First-principles data

Compound & Symmetry & System & Functional & Remark & Distance from Pd to its nearest atom (in the bulk, charge 0) [Å] & Löwdin charge of Pd (in the bulk, charge 0) [e] & Relaxation volume (in the bulk, charge 0) [Å³] \\
\hline
Si & Fd-3m, #227 & interstitial Pd at the Lomer edge dislocation, Burgers vector 1/2⟨110⟩, line along ⟨110⟩, glide plane (001), core structure: 5/7 ring, one defect per 15.4 Å of line & r2SCAN & the crystal between the cell's cores is strongly sheared & 2.46 & 0.43 & 7.8 \\